With DD-r2SCANH with spin-orbit coupling, we obtain for tetragonal gallium fluoride Ga₃F₈ in I4/mmm an energy by which the lowest direct gap exceeds the band gap with the DD-r2SCANH functional of 0.06 eV.
Calculations on rhombohedral lead oxide Pb₂O₃ in R3̄ with DD-r2SCANH with spin-orbit coupling yield an energy by which the lowest direct gap exceeds the band gap with the DD-r2SCANH functional of 0.43 eV.
With DD-r2SCANH, we obtain for rhombohedral sodium holmium selenide NaHoSe₂ in R3̄m (remark: 4f levels left out) an energy by which the lowest direct gap exceeds the band gap with the DD-r2SCANH functional of 1.08 eV.
With DD-r2SCANH with spin-orbit coupling, we obtain for orthorhombic niobium molybdenum oxide Nb₂Mo₃O₁₄ in Imm2 an energy by which the lowest direct gap exceeds the band gap with the DD-r2SCANH functional of 0.55 eV.
Calculations on tetragonal La₂O₂Te in I4/mmm with DD-r2SCANH with spin-orbit coupling yield an energy by which the lowest direct gap exceeds the band gap with the DD-r2SCANH functional of 0.18 eV.
With DD-r2SCANH with spin-orbit coupling, we obtain for monoclinic S₂TeZn₃ in Cc an energy by which the lowest direct gap exceeds the band gap with the DD-r2SCANH functional of 0.00 eV.
With DD-r2SCANH with spin-orbit coupling, we obtain for trigonal AsInO₆Si in P312 an energy by which the lowest direct gap exceeds the band gap with the DD-r2SCANH functional of 0.19 eV.
With DD-r2SCANH, we obtain for orthorhombic C₁₁Si₁₂ in C222 an energy by which the lowest direct gap exceeds the band gap with the DD-r2SCANH functional of 0.77 eV.
Calculations on monoclinic GeO₆Sn₂ in P2₁/c with DD-r2SCANH with spin-orbit coupling yield an energy by which the lowest direct gap exceeds the band gap with the DD-r2SCANH functional of 0.00 eV.
With DD-r2SCANH with spin-orbit coupling, we obtain for trigonal B₂Li₃N₄Y in P3̄m1 an energy by which the lowest direct gap exceeds the band gap with the DD-r2SCANH functional of 0.00 eV.
Calculations on cubic hafnium nickel germanide HfNiGe in F4̄3m with DD-r2SCANH with spin-orbit coupling yield an energy by which the lowest direct gap exceeds the band gap with the DD-r2SCANH functional of 0.76 eV.
With DD-r2SCANH with spin-orbit coupling, we obtain for spinel Ag₂MoO₄ an energy by which the lowest direct gap exceeds the band gap with the DD-r2SCANH functional of 0.00 eV.
With DD-r2SCANH with spin-orbit coupling, we obtain for BeAl2SiAs4 in I-4 an energy by which the lowest direct gap exceeds the band gap with the DD-r2SCANH functional of 0.00 eV.
Calculations on trigonal thorium protactinium oxide Th₂Pa₂O₉ in P3̄m1 with DD-r2SCANH with spin-orbit coupling yield an energy by which the lowest direct gap exceeds the band gap with the DD-r2SCANH functional of 0.10 eV.
Calculations on monoclinic thallium lutetium tungsten oxide TlLuW₂O₈ in C2/c with DD-r2SCANH with spin-orbit coupling yield an energy by which the lowest direct gap exceeds the band gap with the DD-r2SCANH functional of 0.09 eV.
Calculations on hexagonal AlB₃MgO₉Sr₂ in P6₃/m with DD-r2SCANH with spin-orbit coupling yield an energy by which the lowest direct gap exceeds the band gap with the DD-r2SCANH functional of 0.27 eV.
Calculations on tetragonal rubidium calcium cadmium fluoride Rb₂CaCdF₆ in P4/mcc with DD-r2SCANH with spin-orbit coupling yield an energy by which the lowest direct gap exceeds the band gap with the DD-r2SCANH functional of 0.15 eV.
Calculations on cubic cesium potassium silicide CsK₇Si₈ in Pa3̄ with DD-r2SCANH with spin-orbit coupling yield an energy by which the lowest direct gap exceeds the band gap with the DD-r2SCANH functional of 0.02 eV.
With DD-r2SCANH, we obtain for monoclinic Al₂O₈PV in C2 an energy by which the lowest direct gap exceeds the band gap with the DD-r2SCANH functional of 0.13 eV.
With DD-r2SCANH with spin-orbit coupling, we obtain for rocksalt FRb an energy by which the lowest direct gap exceeds the band gap with the DD-r2SCANH functional of 0.20 eV.
Calculations on rhombohedral mercury gallium selenide HgGa₂Se₂ in R3̄m with DD-r2SCANH with spin-orbit coupling yield an energy by which the lowest direct gap exceeds the band gap with the DD-r2SCANH functional of 0.10 eV.
Calculations on triclinic BaCl₂Ga₂Ge₂Mg₃O₁₀ in P1̄ with DD-r2SCANH with spin-orbit coupling yield an energy by which the lowest direct gap exceeds the band gap with the DD-r2SCANH functional of 0.00 eV.
With DD-r2SCANH with spin-orbit coupling, we obtain for monoclinic FMoNaO₃ in P2₁/m an energy by which the lowest direct gap exceeds the band gap with the DD-r2SCANH functional of 0.08 eV.
Calculations on cubic BaZrO3 in Pm-3m with DD-r2SCANH with spin-orbit coupling yield an energy by which the lowest direct gap exceeds the band gap with the DD-r2SCANH functional of 0.23 eV.
With DD-r2SCANH, we obtain for trigonal CF₃₅OP₇S in P3m1 an energy by which the lowest direct gap exceeds the band gap with the DD-r2SCANH functional of 0.00 eV.
Calculations on tetragonal strontium lead sulfide SrPbS₂ in I4₁/amd with DD-r2SCANH with spin-orbit coupling yield an energy by which the lowest direct gap exceeds the band gap with the DD-r2SCANH functional of 0.00 eV.
With DD-r2SCANH with spin-orbit coupling, we obtain for LaCdON in R-3m an energy by which the lowest direct gap exceeds the band gap with the DD-r2SCANH functional of 0.05 eV.
With DD-r2SCANH with spin-orbit coupling, we obtain for GaAl5P6 in P31m an energy by which the lowest direct gap exceeds the band gap with the DD-r2SCANH functional of 0.42 eV.
Calculations on Ba2GaTaO6 in Fm-3m with DD-r2SCANH with spin-orbit coupling yield an energy by which the lowest direct gap exceeds the band gap with the DD-r2SCANH functional of 0.00 eV.